First-principles data

Compound; Symmetry; Theory; Result
MgAg2Zn9; P6/mmm; DFT-r2SCAN; "mean Mg Bader volume 6.4 Å^3; mean Ag Bader volume 17.5 Å^3; mean Zn Bader volume 16.1 Å^3"
NiPd7Pt4; P-3m1; DFT-r2SCAN; "mean Ni Bader volume 11.2 Å^3; mean Pd Bader volume 14.5 Å^3; mean Pt Bader volume 16.1 Å^3"
SrAgGa2; R-3m; DFT-r2SCAN; "mean Sr Bader volume 21.2 Å^3; mean Ag Bader volume 24.3 Å^3; mean Ga Bader volume 25.2 Å^3"
In3Zn3La2; No. 47; DFT-r2SCAN; "mean La Bader volume 23.5 Å^3; mean Zn Bader volume 22.7 Å^3; mean In Bader volume 27.1 Å^3"